Calculated properties

Within r2SCAN, Er7Os2Po2 (space group Imm2) (remark: 4f moments left out; the magnetic order is undecided) is found to have a maximum atomic magnetic moment μ_max of 0.23 μ_B, a magnetization of 0.05 T and a Fermi-level spin polarization magnitude of 19 %.
inverse spinel Mn2NiO4 (space group Imma) was studied in r2SCAN+U, where its maximum atomic magnetic moment μ_max equals 3.90 μ_B, its magnetization equals 0.94 T and its energy of the lowest non-ferromagnetic order relative to the ferromagnetic state equals -51 meV per magnetic atom. When Mn2NiO4 (spinel, Fd-3m) is measured, the saturation moment per atom is 0.25 μB.
Within r2SCAN, AgFeMn2Se4 (space group I-4) is found to have a maximum atomic magnetic moment μ_max of 4.21 μ_B, a magnetization of 0.30 T and an energy of the lowest non-ferromagnetic order relative to the ferromagnetic state of -273 meV per magnetic atom.
Within r2SCAN, Ba2CrO6Os (space group P-6m2) is found to have a maximum atomic magnetic moment μ_max of 2.17 μ_B and a magnetization of 0.00 T.